Within r2SCAN+rVV10//rev-vdW-DF2, CH3NCH2 adsorbed on Si-terminated HfSi(210) (axes b < c < a) (remark: the same calculation in rev-vdW-DF2 missed its lab check on binding energies) is found to have a G_ads (harmonic), 10 Pa, 200 °C of -0.43 eV, a G_ads (harmonic), 10 Pa, 300 °C of -0.15 eV and a G_ads (harmonic), 10 Pa, 400 °C of 0.12 eV.

Within r2SCAN+rVV10//rev-vdW-DF2, Pt(acac)2 adsorbed on Si-terminated PtSi(011) (axes b < a < c) (acac: acetylacetonate) (remark: the same calculation in rev-vdW-DF2 missed its lab check on binding energies) is found to have a G_ads (harmonic), 10 Pa, 200 °C of -1.24 eV, a G_ads (harmonic), 10 Pa, 300 °C of -0.95 eV and a G_ads (harmonic), 10 Pa, 400 °C of -0.67 eV.

MoOI adsorbed on the Si-terminated (10-11) surface of hexagonal MoSi2 was studied in optB88-vdW//rev-vdW-DF2 (remark: the same calculation in rev-vdW-DF2 missed its lab check on binding energies), where its G_ads (harmonic), 10 Pa, 200 °C equals -4.12 eV, its G_ads (harmonic), 10 Pa, 300 °C equals -3.81 eV and its G_ads (harmonic), 10 Pa, 400 °C equals -3.51 eV.

Within RPBE//rev-vdW-DF2, cyclo[C(C(CH2)(CH3))CHCHC(CH3)CHCH] adsorbed on Ru(10-11) (remark: the same calculation in rev-vdW-DF2 missed its lab check on binding energies) is found to have a G_ads (harmonic), 10 Pa, 200 °C of 0.00 eV, a G_ads (harmonic), 10 Pa, 300 °C of 0.33 eV and a G_ads (harmonic), 10 Pa, 400 °C of 0.66 eV.

Cu(hfac)(cod) adsorbed on Al-terminated θ-CuAl2(001) (cod: 1,5-cyclooctadiene, hfac: hexafluoroacetylacetonate) was studied in r2SCAN+rVV10//rev-vdW-DF2 (remark: the same calculation in rev-vdW-DF2 missed its lab check on binding energies; a bond is so stretched that an adsorbate may be little more than its pieces; some starts fell apart, so it may be short-lived), where its G_ads (harmonic), 10 Pa, 200 °C equals -1.78 eV, its G_ads (harmonic), 10 Pa, 300 °C equals -1.46 eV and its G_ads (harmonic), 10 Pa, 400 °C equals -1.15 eV.

Within optB88-vdW//rev-vdW-DF2, CH3CHO adsorbed on Rh(111) (remark: the same calculation in rev-vdW-DF2 missed its lab check on binding energies; some starts fell apart, so it may be short-lived) is found to have a G_ads (harmonic), 10 Pa, 200 °C of 0.35 eV, a G_ads (harmonic), 10 Pa, 300 °C of 0.62 eV and a G_ads (harmonic), 10 Pa, 400 °C of 0.90 eV.

Within r2SCAN+rVV10//rev-vdW-DF2, adsorbed AlCl2F on Al/Ni-terminated NiAl(110) (remark: the same calculation in rev-vdW-DF2 missed its lab check on binding energies) is found to have a G_ads (harmonic), 10 Pa, 200 °C of -0.69 eV, a G_ads (harmonic), 10 Pa, 300 °C of -0.43 eV and a G_ads (harmonic), 10 Pa, 400 °C of -0.17 eV.

Within rev-vdW-DF2, MoI3 adsorbed on Si-terminated Mo3Si(110) (remark: this method missed its lab check on binding energies) is found to have a G_ads (harmonic), 10 Pa, 200 °C of -3.82 eV, a G_ads (harmonic), 10 Pa, 300 °C of -3.52 eV and a G_ads (harmonic), 10 Pa, 400 °C of -3.23 eV.